Task: estimate the GW (G₀W₀@LDA) result for AlAs ((001) biaxial strain, ε = -1%).
Answer: calculated Eg (direct) 2.631 eV
Experiment gives unstrained AlAs (F-43m) a smallest direct gap of 2.9 eV (300 K).

Q: What does PBE give for ScGa3Al2N6 in Cm?
A: The calculated Eg (direct) is 2.645 eV.

Q: What does GW (G₀W₀@PBE) give for cubic SeSr in #225 (at the lattice parameters of SrTe)?
A: The calculated Eg (direct) is 3.580 eV.
Measurements on unstrained SeSr (NaCl type, Fm-3m) find a smallest direct gap of 4.47 eV (single crystal, 2 K, direct gap at X point).

Q: What does r²SCAN+rVV10 give for trigonal BePbS2 in #156?
A: The calculated Eg (direct) is 1.132 eV.